Crystal  Space group  Functional  Net magnetic moment [μB per atom]
Ga6SnO10F2  Cm  rev-vdW-DF2  0.00
triclinic Co4Si2BP  P1, No. 1  r2SCAN meta-GGA  0.00
monoclinic Al5BeCdAg5Te12  C2, No. 5  HSEsol  0.00
trigonal Mo2Ti4N7  P-3m1, No. 164  r2SCAN meta-GGA  0.00
orthorhombic Cd2HgSeS2  Cmc21, No. 36  HSE06+D3  0.00
Ag2Te3O8  P212121  r2SCAN meta-GGA  0.00
hexagonal PtPd3Sb4  P63/mmc, No. 194  r2SCAN meta-GGA  0.00
triclinic GaIn3Ge10N16  P1, No. 1  r2SCAN meta-GGA  0.00